Compound; Symmetry; System; Theory; Remark; Result
AlN:Zn,Zr (8.33 and 8.33 cat%, respectively), layered hexagonal structure with the layers fixed flat; -; σ = 0, single SQS configuration, Al40Zn4Zr4N48; DFT-LDA; not checked against measurements; "a-axis lattice parameter 3.321 Å; c-axis lattice constant 4.224 Å"
amorphous In-Ga-Zn oxide (In:Ga:Zn = 3:1:2); -; "O atom (bonded to 2 In and 1 Zn; to 2 In, 1 Ga and 1 Zn without the defect; 2.34 Å from the defect) at an O vacancy holding one H (charge -1; as H on metal; the missing O was bonded to 3 In and 1 Zn; nearest metals Zn at 1.7 Å, In at 2.1 Å, In at 2.4 Å, In at 2.5 Å and In at 3.5 Å)"; DFT (r2SCAN); "such values missed their lab check; a learned potential made the glass; it may ionize in a larger cell; metals trap two of the electrons, and in HSE06 such forms are almost never as stable as charge +1"; "C_Q (e²qQ/h) of ¹⁷O -2.50 MHz; EFG tensor asymmetry 0.89"
gas-phase reaction GaFCl2 → GaCl2 + F; -; -; a collision-limit estimate on ωB97M-V//PBE0-D3(BJ); not checked against measurements; "log10(k∞,max/s⁻¹) at 200 °C -38.1; log10(k∞,max/s⁻¹) at 300 °C -28.5; log10(k∞,max/s⁻¹) at 400 °C -21.7"
the gas-phase ion-pair formation e⁻ + WF2Cl3 → WF2Cl2⁺ + Cl⁻ + e⁻; -; -; CCSD(T)//ωB97X-D3(BJ); not checked against measurements; reaction threshold energy from thermochemistry at 0 K 8.03 eV
amorphous SiO2 with 4.1 OH groups/nm²; -; "surface O atom (bonded to Si, and to Hf of the adsorbate; 0.2 Å below the adsorbate-free surface's top heavy atom; one of 3 alike) beside the adsorbed product of the step O-H* + (O)2Hf(NEtMe)2* → (O)3Hf(NEtMe)* + HNEtMe (earlier: Hf(NEtMe)4 binds at O-H and loses NEtMe as HNEtMe, then the grafted group loses NEtMe as HNEtMe to another O-H), surface concentration Γ = 0.69 nm⁻²"; r²SCAN+rVV10; "one small patch, and a learned potential made the glass; the surface is metastable, as it has a lower form; the product may have lower forms"; "d_O-Si 1.59 Å; O–Hf(ads) bond length 2.07 Å"
an O vacancy holding two H in amorphous In-Ga-Zn oxide (In:Ga:Zn = 2:1:1); -; mean over sites; DFT (r2SCAN); "a learned potential made the glass; not checked against measurements; the RPA puts such levels lower in energy"; "transition level ε(+2/0) measured down from the CBM -0.81 eV; thermodynamic transition level ε(+2/0) measured downwards from the CBM, after any downhill hop in each charge state -0.75 eV"
M-phase (P21/c) Hf0.5Zr0.5O2 (100) film with 6 layers of metal ions and vacuum on both sides; -; alternating Hf and Zr planes, bare surfaces; r²SCAN+rVV10; not checked against measurements; "cation Bader charge averaged over cation layer 1 on both sides (layer 1 = outermost) 2.57 e; cation Bader charge averaged over cation layer 2 on both sides (layer 1 = outermost) 2.65 e; cation Bader charge averaged over cation layer 3 on both sides (layer 1 = outermost) 2.66 e"
the gas-phase dissociative electron attachment e⁻ + HfCl3(OMe) → HfCl3 + OCH3⁻; -; -; ωB97M-V//ωB97X-D3(BJ); not checked against measurements; reaction threshold energy from thermochemistry at 0 K 3.88 eV
ZrCl2 + F⁻ channel of DEA to gaseous ZrFCl2; -; -; B2GP-PLYP-D3(BJ)//ωB97X-D3(BJ); not checked against measurements; reaction threshold energy from thermochemistry at 0 K 3.46 eV
HCHO adsorbate on Ru/Si-terminated RuSi(110) in the CsCl structure; -; -; RPBE//rev-vdW-DF2; the same calculation in rev-vdW-DF2 missed its lab check; "adsorption energy E_ads (negative = bound) -0.35 eV; reaction energy to form it from the gases CH4, H2O and H2 2.02 eV"
p(2×2)-reconstructed clean Si(100) with buckled dimers; -; recoil ejection of Si from the surface, kick 25° from the outward normal at a random open azimuth to the Si atom, which has 3 Si-Si bonds to the surface and is outermost, 1.18 nm² cell at 0 K, one trajectory after a recoil of 9.555 eV; r²SCAN molecular dynamics; -; "strongest attractive force pulling the silicon atom back towards the surface 3.30 eV/Å; silicon height increase Δh at peak force 1.21 Å; polar emission angle as the Si comes clear of the surface 66 deg; E_∥ of Si as it clears the surface 1.70 eV; kinetic energy in the slab upon escape of the silicon atom 0.51 eV; largest slab-atom displacement at the moment the ejected Si comes clear 1.17 Å"
dissociative ionization channel e⁻ + Pt(O2CH) → O2CH⁺ + Pt + 2e⁻ (gas phase, rearranged cation); -; -; PBE0-D3(BJ)//ωB97X-D3(BJ); "not checked against measurements; a ground state's spin is unsure"; reaction threshold energy from thermochemistry at 0 K 10.57 eV
a-InGaZnO4 (low density, 4.75 g/cc); -; O atom (bonded to 2 In and 1 Ga at 1.87 to 2.12 Å), pristine, quenched model 5; LAK on r²SCAN geometries; "such values missed their lab check; a learned potential made the glass"; C_Q (e²qQ/h) of ¹⁷O 4.78 MHz
second transition state for H2SO4-assisted hydrolysis of the Si–O bond in the SiO2 cluster model Si(OH)F2-OSiH3 in aqueous solution; -; "3 further explicit waters, etchant at 1 mol/L, its parts already together, associative path; at this point: 2 H transfers"; B3LYP-D4/C-PCM; -; "Si–O distance to the leaving group 1.797 Å; abs(ν_imag) 180 cm⁻¹"
monoclinic HfO2; P21/c; interstitial Ag, charge +1; DFT (r2SCAN); -; "O Bader charge averaged over 2 atoms located 2.1 Å from the center of the defect -1.25 e; Bader effective charge of an individual O atom at a distance of 2.2 Å from the defect center -1.32 e; O Bader charge averaged over 2 atoms located 2.4 Å from the center of the defect -1.29 e; Hf Bader charge averaged over 2 atoms located 2.6 Å from the center of the defect 2.59 e; Bader effective charge of an individual O atom at a distance of 2.6 Å from the defect center -1.36 e; Bader effective charge of an individual O atom at a distance of 2.8 Å from the defect center -1.35 e"
pair of neutral Na and Os atoms in vacuum; -; lowest-energy spin-unrestricted solution found; scalar-relativistic r²SCAN; -; "2M_S at R = 1.2 Å 1; 2M_S at R = 1.3 Å 1; 2M_S at R = 1.4 Å 1; 2M_S at R = 1.5 Å 1; 2M_S at R = 1.6 Å 1; 2M_S at R = 1.8 Å 3"
CsCl-type NiAl(110) capped with a thin melt-quenched SiOCH layer; -; film areal density 61×10¹⁴ cm⁻², averaged over 2 structural models, A = 93 Å²; PBEsol + Boltzmann transport; "the same calculation in r2SCAN missed its lab check on pure metals; a learned potential made the layer"; "complement of the specularity parameter, 1 - p (0 for specular scattering) 0.887; surface-scattering contribution to the resistivity–thickness product per surface, thick-film limit, averaged over current directions 12.21 μΩ cm nm; thickness-normalised excess resistivity Δρ·d for one surface of a thick film, current in the [001] direction 8.64 μΩ cm nm; thickness-normalised excess resistivity Δρ·d for one surface of a thick film, current in the [1-10] direction 15.80 μΩ cm nm"
an isolated pair of neutral C and Bi atoms; -; lowest electronic state found, relative to the separate atoms; scalar-relativistic LDA; not checked against measurements; "pair potential V(r) at r = 0.2 Å 7891.5 eV; pair potential V(r) at r = 0.25 Å 4925.5 eV; pair potential V(r) at r = 0.3 Å 3228.8 eV; pair potential V(r) at r = 0.35 Å 2189.5 eV; pair potential V(r) at r = 0.4 Å 1539.8 eV; pair potential V(r) at r = 0.45 Å 1115.8 eV"
t-ZrO2 (space group P42/nmc) co-doped with 12.5% Al and 6.25% Si on cation sites plus 3.12% compensating V_O per O site; -; σ = 0, single SQS configuration, Zr26Al4Si2O62; DFT (r2SCAN); the same calculation in r2SCAN+rVV10 missed its lab check; "tr(ε^S)/3 (static, relative) 39.5; smallest principal component of the clamped static dielectric tensor 20.3; intermediate principal static dielectric constant (strain-clamped) 35.8; greatest principal value of the static relative permittivity tensor at zero strain change 62.4"
AlCpCl2 adsorbed on Al/Co-terminated CoAl(110); -; -; RPBE//rev-vdW-DF2; the same calculation in rev-vdW-DF2 missed its lab check on binding energies; "harmonic-oscillator adsorption free energy at 10 Pa, 200 °C 0.15 eV; harmonic-oscillator adsorption free energy at 10 Pa, 300 °C 0.45 eV; harmonic-oscillator adsorption free energy at 10 Pa, 400 °C 0.76 eV"
the gas-phase dissociative ionization e⁻ + MoMeF → MoF⁺ + CH3 + 2 e⁻; -; -; B2GP-PLYP-D3(BJ)//ωB97X-D3(BJ); not checked against measurements; reaction threshold energy from thermochemistry at 0 K 10.34 eV
the gas-phase reaction ZnH(NMe2) → Zn + HNMe2; -; -; PBE0-D3(BJ); not checked against measurements; "enthalpy of activation at 298 K (one step) 229.7 kJ mol⁻¹; ΔS^‡ for one step at 298 K, 1 bar 4 J/(mol K)"
diamond-cubic germanium; -; N_Ge center, at the measured lattice, charge 0, spin 1/2, about C3v symmetry, nucleus: Ge with 4 Ge at 2.44 to 2.49 Å, 2.49 Å from the atom with the most spin, mean of 6 alike; r²SCAN on HSE06 geometries; "probably depends on the cell's size; sensitive to the k-mesh"; ∫(ρ↑ − ρ↓) dV over the atom's Voronoi cell 0.018 electrons
the reaction cyclo[C(CH2CH3)CH2CH2CH2CH]* → cyclo[C(CH2CH3)CH2CH2CHCH]* + H* on Ni-terminated δ-Ni2Si(100) (axes b < a < c); -; -; harmonic transition-state theory on optB88-vdW//rev-vdW-DF2; the same calculation in rev-vdW-DF2 missed its lab check on barriers; "log10(k_f/s⁻¹) at 200 °C 4.6; log10(k_f/s⁻¹) at 300 °C 6.1; log10(k_f/s⁻¹) at 400 °C 7.2; lg(k_rev/s⁻¹) at 300 °C, site-normalised, unit coverages 8.3; log10 γ at 300 °C, γ = reaction probability per gas-surface collision 0.0"
anatase titanium(IV) oxide; I41/amd, no. 141; Mg_Ti center, charge -2, atom: Ti with 6 O at 1.87 to 2.04 Å, 3.0 Å from the defect; HSE06 ΔSCF on r²SCAN geometries; such values missed their lab check, which had only other elements; E_B(Ti 2p) − E_B(Ti 2p, perfect crystal) -0.33 eV
gaseous GaHF2⁻; -; doublet, anion of: difluorohydridogallium; ωB97X-D3(BJ); -; "Ga-H internuclear distance 1.628 Å; Ga(center)–F(ligand) distance 1.842 Å; F–Ga–F angle 104 deg; fluorine–gallium–hydrogen angle 108 deg"
Re at the Σ13 (510)[001] symmetric tilt grain boundary in bcc Mo; -; one solute atom per 0.76 nm²; DFT (r2SCAN); not checked against measurements; free surface segregation energy E_seg (bulk Mo substitutional reference, as-cleaved solute site, exothermic negative) -0.06 eV
2H-moly disulfide; -; Bi_Mo center, atoms exchanged with reservoirs of the pure elements; hybrid DFT (HSE06); "a hybrid suits this metal reservoir poorly; not checked against measurements"; "E_form (E_F at midgap) 6.77 eV; defect charge state q (E_F at midgap) -1 e; formation energy in the 0 charge state with the Fermi level at the valence band maximum 7.04 eV; formation energy in the -1 charge state with the Fermi level at the valence band maximum 7.50 eV; formation energy in the -2 charge state with the Fermi level at the valence band maximum 8.72 eV"
O vacancy with one extra H atom near the interface between (001)-oriented bixbyite In2O3 and an amorphous Al2O3 overlayer; -; 0.0 Å away from interface 1, within the bixbyite In2O3; DFT (r2SCAN); "one site in one model; the passivant doesn't stay bonded at the defect; this method missed its lab check"; "O–H separation at charge state +3 0.989 Å; harmonic O-H stretch wavenumber, charge state +3 3294 cm⁻¹; O-H stretching-mode wavenumber including anharmonicity, charge state +3 3010 cm⁻¹; harmonic ω(O-D) at charge state +3 2398 cm⁻¹; anharmonic O-deuterium stretching vibrational frequency in the +3 charge state 2248 cm⁻¹"
monoclinic ordered Sc0.125Al0.875N; Cm, no. 8; W_i center, ordered structure, atoms exchanged with the bulk elements; r²SCAN with HSE06 band edges; "a lower state may be missing; not checked against measurements"; "E_form (E_F at midgap) 8.35 eV; defect charge state q (E_F at midgap) 2 e"
reaction Ru(dmbd)(CO)3* + O* → Ru(CO)3* + CH3C(CH2)C(CH2)(CH3)O* on Ru(0001); -; dmbd: 2,3-dimethylbutadiene; r²SCAN+rVV10//rev-vdW-DF2; "this method puts whole depositions too far uphill; a ligand is bound by another atom than usual"; energy of reaction with all species adsorbed separately 0.83 eV
a-InGaZnO (In:Ga:Zn = 1:1:2); -; "In atom (bonded to 5 O and 1 H; to 5 O without the defect; 2.14 Å from the defect) at an O vacancy holding one H (charge -1; as H on metal; the missing O was bonded to 1 In and 2 Zn; nearest metals Zn at 1.6 Å, Zn at 1.9 Å, In at 2.0 Å, Zn at 3.0 Å and Zn at 3.1 Å)"; DFT (r2SCAN); "such values missed their lab check, which had only other elements; a learned potential made the glass; it may ionize in a larger cell; metals trap two of the electrons, and in HSE06 such forms are almost never as stable as charge +1; the sign means little, as η is near 1"; "¹¹⁵In NMR quadrupolar coupling parameter C_Q 252 MHz; EFG tensor asymmetry 0.92"